Computed values

Calculations on tetragonal CoYAs2 (P4/nmm, no. 129) with r²SCAN+SOC yield a magnetic anisotropy constant of -0.19 MJ/m³ and a magnetic anisotropy energy of -0.085 meV per magnetic atom.